Calculated properties

Formula & Method & Result \\
\hline
H3CO-Si-Si(O)(O)-H dimer structure (ε = −1%) & Quantum ESPRESSO (PBE, equivalent core) & O 1s binding energy shift 0.02 eV; ΔBE(Si 2p, right atom) 2.50 eV \\
surface of H3C–Si(NH)–CH2–Si–OCH3 dimers strained by +1.5% & Quantum ESPRESSO (PBE, equivalent core) & O 1s binding energy shift 0.15 eV; Si 2p chemical shift for the left atom 0.71 eV \\
H3CO-Si-O-Si(CH2)-OH dimer structure at a strain of −2% & Quantum ESPRESSO (PBE, equivalent core) & O 1s binding energy shift 0.39 eV; Si 2p chemical shift for the left atom 1.88 eV; ΔBE(Si 2p, right atom) 1.88 eV \\
HO-Si(O)(O)-Si-SH dimer structure at ε = +0.5% & VASP (PBE, half hole) & O 1s binding energy shift 0.58 eV; Si 2p chemical shift for the left atom 2.68 eV; ΔBE(Si 2p, right atom) 0.75 eV \\
F–Si(O)(O)–S–Si–OH dimers at −1.5% strain & VASP (PBE, half hole) & O 1s binding energy shift 0.08 eV; ΔBE(Si 2p, right atom) 1.47 eV \\
HCC–Si–CH2–Si–OH dimers at −1% strain & Quantum ESPRESSO (PBE, equivalent core) & O 1s binding energy shift -0.20 eV; Si 2p chemical shift for the left atom 0.98 eV \\
−2% strained Cl-Si(O)(O)-S-Si-OH dimer & r2SCAN ΔSCF with a full core hole & O 1s binding energy shift -0.07 eV; ΔBE(Si 2p, right atom) 1.35 eV \\
surface of HS–Si–Si–OCH3 dimers strained by −0.5% & r2SCAN ΔSCF with a full core hole & O 1s binding energy shift -0.47 eV; Si 2p chemical shift for the left atom 0.54 eV \\
NC-Si-CH2-Si(O)(O)-F dimer configuration (ε = −0.2%) & Quantum ESPRESSO (PBE, equivalent core) & O 1s binding energy shift -0.27 eV; ΔBE(Si 2p, right atom) 3.57 eV \\
HO–Si(NH)–S–Si(O)–OH surface dimer at a strain of +0.5% & VASP (PBE, initial state) & O 1s binding energy shift 0.14 eV; Si 2p chemical shift for the left atom 0.72 eV; ΔBE(Si 2p, right atom) 0.89 eV \\
H2N–Si–O–Si(NH)–H surface dimer & VASP (PBE, half hole) & O 1s binding energy shift -0.79 eV; ΔBE(Si 2p, right atom) 1.35 eV \\
H3CO–Si–O–Si(CH2)–NH2 surface dimer & VASP (PBE, half hole) & O 1s binding energy shift 0.26 eV; ΔBE(Si 2p, right atom) 1.47 eV \\
H–Si–O–Si–OCH3 dimer configuration & Quantum ESPRESSO (PBE, equivalent core) & O 1s binding energy shift 0.23 eV; Si 2p chemical shift for the left atom 1.24 eV \\
H2N-Si-O-Si(CH2)-NH2 dimer structure at a strain of +2% & r2SCAN ΔSCF with a full core hole & O 1s binding energy shift -0.60 eV; ΔBE(Si 2p, right atom) 1.51 eV \\
H–Si–S–Si(O)–OCH3 surface dimer (ε = +1%) & Quantum ESPRESSO (PBE, equivalent core) & O 1s binding energy shift 0.19 eV; Si 2p chemical shift for the left atom 0.69 eV; ΔBE(Si 2p, right atom) 1.84 eV \\
H–Si–CH2–Si(O)–OCH3 dimers at +1.5% strain & Quantum ESPRESSO (PBE, equivalent core) & O 1s binding energy shift 0.28 eV; Si 2p chemical shift for the left atom 0.53 eV \\